When the etch step (*O)SiF3 + HF(g) + NH3(g) → *OH + NH3(g) + SiF4(g) (HF breaking the last Si-O back bond, with NH3 as the proton's relay; once the site has reacted with 2 HF) on amorphous SiO2 with 4.1 OH per nm² (at a site where one Si atom starts bonded to F at 1.57, F at 1.57, F at 1.57, O at 1.59 Å, 1.45 nm² cell) is calculated with r2SCAN+rVV10 (remark: one patch of a glass that a learned potential made; one site of one small amorphous model; the saddle covers only a later part of the step; the saddle may be that of another motion; the surface is metastable, as it has a lower form), the Bader atomic charge of the reacting silicon atom in the transition-state structure is 3.40 e, the Bader atomic charge of the reacting oxygen atom in the transition-state structure is -1.45 e, the Bader atomic charge of the reacting fluorine atom in the transition-state structure is -0.85 e and the Bader atomic charge of the reacting nitrogen atom in the transition-state structure is -1.11 e. We ran rev-vdW-DF2 on the reaction Ti(Cp)* → Ti(cyclo[CCHCHCHCH])* + H* on Si/Ti-terminated Ti5Si3(0001) (remark: this method puts whole depositions too far uphill; the program warned about an electronic state) and found that its reaction energy at infinite separation of the adsorbed species is -0.74 eV. When randomly placed Cl atoms on Cu sites in Cu (Fm-3m) (5.8 per 100 lattice sites) is calculated with LDA on PBEsol geometries, the DOS at E_F is 0.28 states/(eV atom). When a substitutional boron impurity at the beryllium site in wurtzite BeO (charge -1, atom: Be with 4 O at 1.64 to 1.94 Å, 1 B at 1.84 Å and 1 Be at 2.10 Å, 1.8 Å from the defect) is calculated with r2SCAN ΔSCF (remark: such values missed their lab check, which had only other elements; functionals differ on Be's initial-state shifts), the initial-state contribution to the Be 1s core-level shift relative to the perfect crystal is -0.89 eV and the screening contribution to the Be 1s binding-energy shift with respect to the pristine crystal is -0.50 eV. We ran ωB97M-V/SMD//B3LYP-D4 on Si-N bond cleavage in SiF3-N(SiH3)2 (silicon nitride cluster model) by the O end of NH2OH in aqueous solution (3 further explicit waters, etchant at 1 mol/L, associative path) (remark: this method missed its lab check; ωB97M-V's Si-N barriers are far below those from measured etch rates) and found that its effective activation Gibbs energy at 25 °C (maximum rise above the lowest preceding minimum, reactants and off-path minima included) is 58.3 kJ mol⁻¹ and its log_10 of the second-order transition-state theory rate constant per bond in M⁻¹ s⁻¹ (25 °C, dilute limit) is 6.2. We ran r2SCAN molecular dynamics on one impact of a neutral 75 eV Ar atom on fluorinated monoclinic HfO2(-111), with 18.3 F per nm² (incident along the normal, aimed at a point 0.1 Å from the highest atom, which is F, on a line that passes 0.08 Å from F 1.8 Å above the top and 0.69 Å from Hf at the top, slab at 0 K, depths below the host's highest atom, negative above it) (remark: one trajectory, not a mean) and found that its E_kin of the slab at 0.7 fs is 0.00 eV, its E_kin of the slab at 4.1 fs is 0.00 eV, its E_kin of the slab at 7.5 fs is 0.03 eV, its E_kin of the slab at 11.1 fs is 1.79 eV, its E_kin of the slab at 14.6 fs is 15.09 eV and its E_kin of the slab at 16.5 fs is 22.74 eV. When gaseous MoF4(OH) (name: tetrafluoro(hydroxo)molybdenum) is calculated with binary-encounter-Bethe (BEB) theory on G0W0 levels//ωB97X-D3(BJ) (remark: not checked against measurements), the Maxwell-averaged electron ionisation rate coefficient ⟨σv⟩ at T_e = 2 eV is 5.8e-17 m³/s, the Maxwell-averaged electron ionisation rate coefficient ⟨σv⟩ at T_e = 3 eV is 7e-16 m³/s, the Maxwell-averaged electron ionisation rate coefficient ⟨σv⟩ at T_e = 5 eV is 6.8e-15 m³/s and the Maxwell-averaged electron ionisation rate coefficient ⟨σv⟩ at T_e = 10 eV is 4.9e-14 m³/s. When N on Ge's site at the 30° Shockley partial in Ge (Fd-3m) (Burgers vector 1/6⟨112⟩, line along ⟨110⟩, glide plane (111), core structure: glide set, with its core atoms paired along the line, one defect per 16.1 Å of line) is calculated with HSE06 on r2SCAN geometries (remark: the same calculation in r2SCAN missed its lab check in Si; the core shifts or is rebuilt, so it depends on the defects' spacing; an electronic state is unsure), the defect–dislocation interaction energy at defect charge q = -1, with attraction counted as positive is 1.23 eV, the defect–dislocation interaction energy at defect charge q = +1, with attraction counted as positive is 0.88 eV and the defect–dislocation interaction energy at defect charge q = 0, with attraction counted as positive is 1.12 eV.